With LAK on r2SCAN geometries, we obtain for an O atom (bonded to 1 In, 1 Ga and 2 Zn; to 1 In, 1 Ga and 1 Zn without the defect; 3.62 Å from the defect) at interstitial H (charge +1; as a hydroxyl; nearest metals Ga at 2.4 Å, Zn at 2.6 Å, Ga at 2.6 Å, Ga at 3.1 Å and Zn at 3.1 Å) in amorphous InGaZnO4 (remark: such values missed their lab check; a learned potential made the glass) a ¹⁷O QCC (C_Q) of -2.96 MHz.